compound	space group	case	theory	remark	result
Mn	#225	-	DFT-LDA	doubtful	density of states within about 0.4 eV of the Fermi energy 1.512 states/eV per atom
Nb2ZrTiO8	I4/mmm	-	WC	doubtful	density of states within about 0.4 eV of the Fermi energy 0.602 states/eV per atom; spin polarization around the Fermi energy 20.55 %
NbMoSe4	#187	Te(Se) defect (next to 3 Nb), substituted fraction x = 1/16	r2SCAN+rVV10	-	density of states within about 0.4 eV of the Fermi energy 0.377 states/eV per atom
TiWTa4Al18	#65	V(Al)^0 defect (next to 8 Al and 4 Ta), 48-atom host supercell	DFT (PBEsol)	-	density of states within about 0.4 eV of the Fermi energy 0.281 states/eV per atom